Computed values

Formula & Space group & Case & Functional & Remark & Result \\
\hline
extra Na atom in phosphosilicate glass with one P to eight Si & - & defect charge +1, ensemble average over cells & r2SCAN & not checked against measurements; the glass is a bond-switching model & migration energy barrier to a distance of 10 Å, referenced to the lowest site 0.91 eV \\
C & Fd-3m & under (111)[-1-12] shear, all other stress components relaxed & RPBE & - & shear force per unit deformed area at 21% shear strain 106.1 GPa; shear force per unit deformed area at 24.5% shear strain 119.9 GPa; shear force per unit deformed area at 26.2% shear strain 125.0 GPa; shear force per unit deformed area at 27.1% shear strain 125.6 GPa; shear force per unit deformed area at 27.6% shear strain 125.8 GPa \\